Computed values

crystal	symmetry	case	functional	remark	result
cubic AlP	-	Y at the Al position, neutral	DFT-HSE06	from a small supercell, whose images affect the defect strongly	interatomic separation r(Y-P) for the 4 P atoms closest to Y 2.63 Å; longitudinal force constant ΦL(Y–P) for the 4 P atoms nearest to Y 7.7 eV/Å²
zinc-blende BP	F-43m	Y on B's site, neutral, Y relaxed off the site	DFT-HSE06	from a small supercell, whose images affect the defect strongly	interatomic distance from Y to each of its 3 nearest P among the neighbours of Y and of its original site 2.40 Å; spring constant for stretching between yttrium and each of the 3 closest phosphorus atoms adjacent to it or to its initial position 15.7 eV/Å²; interatomic distance from Y to each of its 3 nearest B among the neighbours of Y and of its original site 2.61 Å; spring constant for stretching between yttrium and each of the 3 closest boron atoms adjacent to it or to its initial position 3.1 eV/Å²; yttrium–phosphorus separation for the 4th closest P in the combined coordination environment of Y and its unrelaxed site 2.76 Å; Y–P bond-stretching force constant (4th closest P atom among the neighbours of Y and of its original site) 5.6 eV/Å²